Computed values

crystal & functional & shortest interatomic distance across the interface [Å] & interfacial dipole shift [eV] \\
\hline
C2/m SrBi$_2$O$_4$(100) covered by P6$_3$/mmc V$_2$AlC(10$\bar{1}$0) & r2SCAN+rVV10 & 1.90 & 2.09 \\
P4/nmm Ta2Se(001) on Fm-3m SrS(100) & r2SCAN+rVV10 & 3.37 & 0.24 \\
Pm-3n W(110) on P-4m2 AlInAs2(100) [zincblende (110)] & r2SCAN+rVV10 & 2.56 & -0.41 \\
P63/mmc VP(10-10) on P63/mmc Zr2N2S(0001) & r2SCAN+rVV10 & 1.71 & 0.50 \\